DFT results

Within PBE, cubic CaTiO3 (space group Pm-3m) is found to have an E$_{form}$ of -3.08 eV atom⁻¹. When CaTiO3 (Pnma) is measured, the formation enthalpy is -1660.6 kJ/mol (298 K). Within HSE06, Fe2P-type Pt$_{2}$Ge is found to have an E$_{form}$ of -0.52 eV atom⁻¹.